{"compound": "bare C54-TiSi2(001)", "method": "r2SCAN+rVV10", "remark": "the thin slab distorts; the surface is metastable, as it has a lower form", "first moment of the d-projected DOS of top-layer Ti, relative to the Fermi level [eV]": 1.00}